First-principles data

crystal, space group, theory, shear modulus [GPa], Young's modulus [GPa]
CrBeB, Pnma, r2SCAN meta-GGA, 198, 443
BeMnAlO4, P21, r2SCAN+U, 103, 266
VGa, P4/mmm, r2SCAN meta-GGA, 68, 172
CaTiN₂, P2/c, r2SCAN meta-GGA, 116, 275
CaNi2Zn3, P6/mmm, DFT (PBE), 42.7, 110
Cu₂HfGa, Fm3̄m, r2SCAN meta-GGA, 44, 121
Ni₂Pd₄As₃, Amm2, r2SCAN meta-GGA, 22, 63
fully lithiated graphite (LiC₆), -, r2SCAN meta-GGA, 126, 301